Computed values

Calculations on ScMn2Al5 (I4/mmm, No. 139) with hybrid DFT (HSE06) yield a density of states within about 0.4 eV of the Fermi level of 0.306 states/eV per atom, a spin polarisation near the Fermi level of -25.87 % and a largest spin moment on one atom of 3.675 μB.

With DFT-PBEsol, we obtain for the V_Co (q = 0) defect (site 3 of 3) in Ti3Nb3Co7 (R3m, No. 160) (supercell of 52 atoms) a density of states within about 0.4 eV of the Fermi level of 1.232 states/eV per atom, a spin polarisation near the Fermi level of -5.76 % and a largest spin moment on one atom of 0.790 μB.

Calculations on HfVZrCrN4 (Pmm2, No. 25) with DFT (LDA) yield a density of states within about 0.4 eV of the Fermi level of 0.557 states/eV per atom, a spin polarisation near the Fermi level of 19.64 % and a largest spin moment on one atom of 2.206 μB.

With DFT (r2SCAN), we obtain for Mg4PdBi (C2/c) a density of states within about 0.4 eV of the Fermi level of 0.310 states/eV per atom.

With DFT (r2SCAN), we obtain for a neutral Y interstitial in YRu6As4 (P-6m2) (33-atom cell) (remark: doubtful: the average over energy may be far from the value at the Fermi level itself, and can even change the other way) a density of states within about 0.4 eV of the Fermi level of 0.457 states/eV per atom.

With optPBE-vdW, we obtain for the W_Ge defect in Ti4Co7Ge6 (Im-3m, No. 229) (1 of 12 replaced) a density of states within about 0.4 eV of the Fermi level of 0.669 states/eV per atom.

With DFT (r2SCAN), we obtain for Al substituting for Sn in YScPd4Sn2 (R-3m) (1 in 8) a density of states within about 0.4 eV of the Fermi level of 0.464 states/eV per atom.

With hybrid DFT (HSE06), we obtain for the Fe_Co defect (site 1 of 2) in Ti2IrRhCo2Al2 (P-4m2, No. 115) (1 of 8 replaced) a density of states within about 0.4 eV of the Fermi level of 0.213 states/eV per atom, a spin polarisation near the Fermi level of 97.85 %, a net spin moment of the cell of 7 μB and a largest spin moment on one atom of 1.607 μB.

With DFT (r2SCAN), we obtain for the V_Bi (q = 0) defect in Sc8Bi3AsTe4 (R-3m, No. 166) (supercell of 32 atoms) a density of states within about 0.4 eV of the Fermi level of 0.606 states/eV per atom.

Calculations on the Pb_Ga defect in ordered CaGa0.5Al0.5 (Cmcm, No. 63) (1 of 8 replaced) with BEEF-vdW yield a density of states within about 0.4 eV of the Fermi level of 0.625 states/eV per atom.

Calculations on MoPt4Ni3 (C2/m, No. 12) with hybrid DFT (HSE06) yield a density of states within about 0.4 eV of the Fermi level of 0.343 states/eV per atom, a spin polarisation near the Fermi level of -3.76 % and a largest spin moment on one atom of 1.351 μB.

Calculations on the Ru_Hf (q = 0) defect (site 2 of 3) in Hf5ZrRu6 (Cmmm, No. 65) (supercell of 36 atoms) with DFT-PBEsol yield a density of states within about 0.4 eV of the Fermi level of 0.439 states/eV per atom.